Simulation summary

GGA-PBE run on Ge2CrMoTe6, freestanding sheet (remark: doubtful: the cell and its end members may not have kept one structure) finished: enthalpy of mixing from the two-dimensional end members GeCrTe3 and GeMoTe3 of the same structure type = -2.958 meV per atom